First-principles data

formula & space group & system & method & calculated E$_g$^dir [eV] \\
\hline
Ga$_2$AlP$_2$As & P3m1, No. 156 & -2.4% (0001) biaxial strain & HSE06@PBE & 2.229 \\
La2O2Se & P-3m1 & - & GW (G0W0@PBE) & 4.326 \\